| crystal | symmetry | case | method | remark | result |
|---|---|---|---|---|---|
| glaserite-type Rb3NaRu2O8 | - | neutral vacant O site (2-fold site), simulation box of 42 atoms | r2SCAN+D3(BJ)-ATM | - | total spin magnetic moment of the cell 12 μ_B; maximum local spin moment 1.012 μ_B |
| YMn2Ga4 | I4/mmm, no. 139 | - | PET-OMat-S (machine-learned potential) | - | lowest q = 0 optical phonon frequency ν_opt (minus sign if imaginary) 104.3 cm-1 |
| ilmenite MgTiO3 | - | substitutional In impurity at the Mg site, site fraction 1/8 | r²SCAN | - | ΔE_sub 4.2 eV |
| Rh2PtIn | P4/mmm, no. 123 | - | AM05 | - | density of states N(E) averaged over approximately EF ± 0.4 eV 0.965 states/eV per atom |
| CsPdTe | C2/m | (010) surface, 4.6 Å film | HSE | - | calculated Eg (direct) 1.062 eV |
| covellite CuS | - | substitutional P impurity at the S site (4-fold site), x_P = 5.56% | LDA | - | density of states N(E) averaged over approximately EF ± 0.4 eV 0.334 states/eV per atom |
| TiAlNb2C4 | C2/m, no. 12 | - | GGA-PBEsol | - | density of states N(E) averaged over approximately EF ± 0.2 eV 0.211 states/eV per atom; G_VRH 183.9 GPa; Hill Young's modulus EH 450.7 GPa; Voigt-Reuss-Hill Poisson ratio ν_VRH 0.226; longitudinal sound speed in the polycrystalline material 9.173 km s⁻¹; polycrystalline transverse sound velocity 5.461 km s⁻¹ |
| TaAlB | Cmcm | (100) surface, 4.9 Å film | HSE | - | electron work function 4.8 eV |
| CoNi2Al2 | - | (001) thin film, ~7 Å thick, indexed on the ordered crystal's axes, outermost Ni replaced by Cu | TASK | - | density of states N(E) averaged over approximately EF ± 0.2 eV 0.333 states/eV per atom; spin polarization near the Fermi level 35.24 %; maximum local spin moment 0.472 μ_B |
| ScAuIn | P-6m2 | (11-20) surface, 4.7 Å film | LDA | doubtful | density of states N(E) averaged over approximately EF ± 0.2 eV 1.340 states/eV per atom |
| HfPd4Au4(001) | I4/mmm, no. 139 | slab thickness = 5.8 Å | BEEF-vdW | doubtful: it includes the strain energy of another functional's geometry | surface formation energy 1.5 J m-2 |
| Hf2Pt2AlSb | Fdd2 | neutral Sb-on-Al antisite, 24-atom cell | r²SCAN | - | average outward displacement of the defect's nearest neighbors 0.076 angstrom; largest displacement magnitude among host-lattice atoms 0.078 angstrom |
| Ir2Co2PtAl5 | C2/m | - | r²SCAN | - | lattice constant a 13.19 angstrom; b 4.051 angstrom; c-axis lattice parameter 5.142 angstrom |
| Hf3C2O | C2/m | (100) surface, 14.6 Å film | r²SCAN | - | surface formation energy 2.7 J m-2 |
| Mg2InN | R-3m | (11-20) surface, 4.8 Å film | TM | doubtful: it includes the strain energy of another functional's geometry | surface formation energy 1.4 J m-2 |
| Pt2GaSi | P21/m | neutral Ga interstitial, 32-atom cell | AM05 | - | density of states N(E) averaged over approximately EF ± 0.4 eV 0.222 states/eV per atom |
| ScPtZn | Cmcm, no. 63 | neutral Sc antisite on the Zn site, 36-atom simulation cell, with respect to the elemental phases | r2SCAN+D3(BJ)-ATM | - | formation energy 0.1 eV |
| Zn3CuS4 | P-43m, no. 215 | - | GGA-PBEsol | - | G_VRH 24.92 GPa; Hill Young's modulus EH 67.80 GPa; mixing enthalpy with respect to F-43m ZnS and F-43m CuS 48.57 meV/atom; Voigt-Reuss-Hill Poisson ratio ν_VRH 0.360; longitudinal sound speed in the polycrystalline material 5.141 km s⁻¹; polycrystalline transverse sound velocity 2.401 km s⁻¹ |
| GdCuO2 | R-3m | (11-20) surface, 7.2 Å film | HLE16 | - | maximum local spin moment 6.610 μ_B |
| Hf8CN7 | P2/m, no. 10 | neutral vacant N site (site 4 of 5), 32-atom simulation cell, with respect to the elemental phases | HSE | doubtful: it includes the strain energy of another functional's geometry | formation energy 3.4 eV |
| HfPtSi | Pnma, no. 62 | substitutional Ag impurity at the Hf site, site fraction 1/8 | LDA | doubtful: it includes the strain energy of another functional's geometry | ΔE_sub 3.2 eV |
| CaMgLa2 | P4/mmm | - | MVS | - | density of states N(E) averaged over approximately EF ± 0.2 eV 0.779 states/eV per atom; mean magnitude of the group velocity on the Fermi surface 2.653 10⁵ m/s |
| CmPd3(111) | Pm-3m, no. 221 | slab thickness = 4.7 Å | r²SCAN | not the ground state | magnetic moment 1.8 μB per atom |
| pseudobrookite-type Al2TiO5 | - | substitutional Cu impurity at the Al site, site fraction 1/12 | HSE | - | calculated E_LUMO − E_HOMO 2.474 eV |
| Sb6S2Te7 | C2/m, no. 12 | - | r²SCAN | - | heat of formation -0.1 eV per atom |
| SrLa2S2F4 | I4/mmm, no. 139 | substitutional Hf impurity at the La site, site fraction 1/10 | r2SCAN+rVV10 | - | ΔE_sub 3.6 eV |
| Al2AsSb(010) | R-3m, no. 166 | slab thickness = 9.5 Å | r²SCAN | doubtful | density of states N(E) averaged over approximately EF ± 0.2 eV 0.379 states/eV per atom |
| SrPt2CuSi2 | P-3m1, no. 164 | - | mBEEF | - | calculated VBM–CBM gap 0.0 eV |
| Cr3Si-type Mo3Si | - | substitutional Co impurity at the Mo site, site fraction 1/24 | HSE | - | ΔE_sub 1.2 eV |
| Ti4AgAl5 | P4/mmm, no. 123 | - | r²SCAN | - | lattice constant a 2.837 angstrom; c-axis lattice parameter 19.99 angstrom |
| MgYHgTl | Imm2 | - | LDA | - | calculated VBM–CBM gap 0.0 eV |
| FeZn(101) | P4/mmm, no. 123 | slab thickness = 10.5 Å | HISS | doubtful: the cells may be in different spin or electronic states, so their differences needn't come from the stated change | magnetic moment 1.5 μB per atom |